{"compound": "monoclinic hafnium oxide", "space_group": "P2₁/c, #14", "system": "Ti–N defect pair (Ti_Hf–Nᵢ), charge 0, spin 1/2, about C1 symmetry, nucleus: O with 1 Ti at 1.94 Å and 2 Hf at 2.05 to 2.11 Å, 2.94 Å from the atom with the most spin", "method": "r2SCAN on HSE06 geometries", "remark": "this charge is never the stable one; in a test radical the isotropic part was over 25% off the all-electron value", "isotropic ¹⁷O hyperfine coupling a [MHz]": -6.45, "axial ¹⁷O hyperfine coupling b (A∥ = a + 2b) [MHz]": -3.36}
{"compound": "α-quartz SiO2", "space_group": "P3221", "system": "As on Si's site next to Ga on Si's site, charge +1, spin 1/2, about C1 symmetry, nucleus: O with 2 Si at 1.59 to 1.64 Å, 2.54 Å from the atom with the most spin", "method": "DD-PBE0 on HSE06 geometries", "remark": "HSE06, which gave the structure, may spread the hole too far", "isotropic ¹⁷O hyperfine coupling a [MHz]": -3.66, "axial ¹⁷O hyperfine coupling b (A∥ = a + 2b) [MHz]": -7.36, "quadrupole coupling eQVzz/h of ¹⁷O [MHz]": -5.36, "net spin on the atom (in its Voronoi cell) [electrons]": 0.036}
{"compound": "alpha-Al2O3", "space_group": "R-3c", "system": "Zn on Al's site next to Zn on Al's site, charge +1, spin 3/2, about C1 symmetry, nucleus: O with 3 Al at 1.89 to 1.96 Å and 1 Zn at 2.14 Å, 2.48 Å from the atom with the most spin", "method": "PBEsol on HSE06 geometries", "remark": "the ground state is unsure", "isotropic ¹⁷O hyperfine coupling a [MHz]": -6.41, "axial ¹⁷O hyperfine coupling b (A∥ = a + 2b) [MHz]": -14.7, "quadrupole coupling eQVzz/h of ¹⁷O [MHz]": -4.19, "net spin on the atom (in its Voronoi cell) [electrons]": 0.280}
{"compound": "monoclinic ZrO2", "space_group": "P21/c", "system": "Ge on Zr's site next to a vacancy of O, charge -1, spin 1/2, on the O site with 3 Zr at a mean 2.09 Å, about C1 symmetry, nucleus: O with 3 Zr at 2.07 to 2.13 Å, 2.69 Å from the atom with the most spin", "method": "DD-PBE0 on HSE06 geometries", "isotropic ¹⁷O hyperfine coupling a [MHz]": -26.1, "axial ¹⁷O hyperfine coupling b (A∥ = a + 2b) [MHz]": -3.39, "quadrupole coupling eQVzz/h of ¹⁷O [MHz]": 0.87, "net spin on the atom (in its Voronoi cell) [electrons]": 0.031}
{"compound": "beta-gallium oxide", "space_group": "C2/m, #12", "system": "Zn–H defect pair (Zn_Ga–Hᵢ), charge +1, spin 1/2, on the Ga site with 4 O at a mean 1.84 Å, about C1 symmetry, nucleus: O with 2 Ga at 1.91 to 2.04 Å and 1 Zn at 2.01 Å, with the most spin", "method": "PBEsol on HSE06 geometries", "isotropic ¹⁷O hyperfine coupling a [MHz]": -34.0, "axial ¹⁷O hyperfine coupling b (A∥ = a + 2b) [MHz]": -81.0, "quadrupole coupling eQVzz/h of ¹⁷O [MHz]": -5.02, "net spin on the atom (in its Voronoi cell) [electrons]": 0.527}
{"compound": "wurtzite ZnO", "space_group": "P63mc", "system": "Ag on Zn's site next to Al on Zn's site, charge +1, spin 1/2, about C1 symmetry, nucleus: O with 3 Zn at 1.97 to 1.99 Å and 1 Ag at 2.12 Å, 2.12 Å from the atom with the most spin", "method": "DD-PBE0 on HSE06 geometries", "isotropic ¹⁷O hyperfine coupling a [MHz]": -48.5, "axial ¹⁷O hyperfine coupling b (A∥ = a + 2b) [MHz]": -43.9, "quadrupole coupling eQVzz/h of ¹⁷O [MHz]": -4.70, "net spin on the atom (in its Voronoi cell) [electrons]": 0.265}
{"compound": "magnesium oxide (MgO)", "system": "B–Ti defect pair (BMg–TiMg), charge +2, spin 1/2, about C1 symmetry, nucleus: O with 1 Ti at 1.97 Å and 4 Mg at 2.03 to 2.12 Å, 1.97 Å from the atom with the most spin", "method": "DD-PBE0 on HSE06 geometries", "isotropic ¹⁷O hyperfine coupling a [MHz]": 3.24, "axial ¹⁷O hyperfine coupling b (A∥ = a + 2b) [MHz]": -0.91, "quadrupole coupling eQVzz/h of ¹⁷O [MHz]": 1.10, "net spin on the atom (in its Voronoi cell) [electrons]": 0.000}
{"compound": "alpha-quartz GeO2", "space_group": "P3121", "system": "F on O's site next to Hf on Ge's site, charge 0, spin 1/2, about C1 symmetry, nucleus: O with 2 Ge at 1.74 to 1.75 Å, 1.75 Å from the atom with the most spin", "method": "r2SCAN on HSE06 geometries", "remark": "this charge is never the stable one; in a test radical the isotropic part was over 25% off the all-electron value", "isotropic ¹⁷O hyperfine coupling a [MHz]": -37.3, "axial ¹⁷O hyperfine coupling b (A∥ = a + 2b) [MHz]": -14.7}